DFT results

MgTl<sub>2</sub>SnTe<sub>4</sub> (space group I-42m), neutral tin self-interstitial, 32-atom host supercell, chemical potentials taken from the elemental phases by MACE-MPA-0 (machine-learned potential) → energy of formation 0.5 eV
SiGe (space group P-1), neutral interstitial lithium atom, Si-rich environment, 32 atoms per supercell by DFT-PBEsol → energy of formation 0.2 eV
K<sub>3</sub>H<sub>2</sub>F (space group I4/mmm), neutral vacant hydrogen site, 30-atom host supercell, chemical potentials taken from the elemental phases by r2SCAN+rVV10 → energy of formation 1.2 eV
Zr2Ti3NbN6 (space group Pmm2), neutral N vacancy (site 2 of 6), 48-atom cell, from the pure elements by DFT-PBEsol → energy of formation 2.3 eV